Simulation summary

With PET-OMAD-S (machine-learned potential), we obtain for PbTi3 (space group I4/mmm) a softest optical mode frequency at q = 0 (negative if unstable) of 131.0 cm^-1.

With MACE-MPA-0 (machine-learned potential), we obtain for CdSbTe2Cl (space group C2/m) a softest optical mode frequency at q = 0 (negative if unstable) of 22.64 cm^-1.

Calculations on WTaO5 (space group C2/c) with PBEsol yield a softest optical mode frequency at q = 0 (negative if unstable) of 39.66 cm^-1.

Calculations on Al9Cu2 (space group P2_1/c) with SevenNet-0 (machine-learned potential) yield a softest optical mode frequency at q = 0 (negative if unstable) of 54.37 cm^-1.

Calculations on In4YLaCa2Si4 (space group C2/m) with MACE-MPA-0 (machine-learned potential) yield a softest optical mode frequency at q = 0 (negative if unstable) of 17.47 cm^-1.

With MEAM (force field), we obtain for Ni5CoFe4Mn2 (space group Pmm2) a softest optical mode frequency at q = 0 (negative if unstable) of -32.24 cm^-1.

With PET-OMat-S (machine-learned potential), we obtain for Ag5Au3 (space group Amm2) a softest optical mode frequency at q = 0 (negative if unstable) of 51.61 cm^-1.

Calculations on Lu3Ru2Zn4 (space group C2/m) with PET-OMat-S (machine-learned potential) yield a softest optical mode frequency at q = 0 (negative if unstable) of 52.16 cm^-1.

With SevenNet-l3i5 (machine-learned potential), we obtain for NbZrBa2O6 (space group P4/mmm) a softest optical mode frequency at q = 0 (negative if unstable) of 72.96 cm^-1.

With PET-OMAD-S (machine-learned potential), we obtain for Cs2Sr2PAs (space group P4mm) a softest optical mode frequency at q = 0 (negative if unstable) of 30.01 cm^-1.

With PET-OMat-S (machine-learned potential), we obtain for Ga2Ag5 (space group P-1) a softest optical mode frequency at q = 0 (negative if unstable) of 57.26 cm^-1.

With optB88-vdW, we obtain for CdZnTe2 (space group R3m) (-1% biaxial strain in the (0001) plane) a softest optical mode frequency at q = 0 (negative if unstable) of 25.68 cm^-1.

Calculations on InBa5 (space group P4/mmm) with PET-OMat-S (machine-learned potential) yield a softest optical mode frequency at q = 0 (negative if unstable) of 27.37 cm^-1.

Calculations on LaKAs (space group Imm2) with PET-OMat-S (machine-learned potential) yield a softest optical mode frequency at q = 0 (negative if unstable) of -29.43 cm^-1.

Calculations on NiPdZr4 (space group I422) with HSE06 yield a softest optical mode frequency at q = 0 (negative if unstable) of 113.3 cm^-1.

With HSE06, we obtain for RuNi3Al4 (space group P4/mmm) a softest optical mode frequency at q = 0 (negative if unstable) of 159.0 cm^-1.